Formula; Space group; Functional; Absorption cross section per unit volume of a small sphere in water from 400 to 700 nm [μm²/μm³]; Absorption cross section per unit volume of a small sphere in water from 700 to 1350 nm [μm²/μm³]
Sc2ZrIn3; P4/mmm, no. 123; r2SCAN meta-GGA; 14; 7.2
Sr2Pd2Ga3; C2/m; r2SCAN meta-GGA; 23; 7.1
BaRhIrGa2; I-4m2, no. 119; r2SCAN meta-GGA; 19; 5.6
KYbS2; R-3m, no. 166; r2SCAN meta-GGA; 3.0; 4.1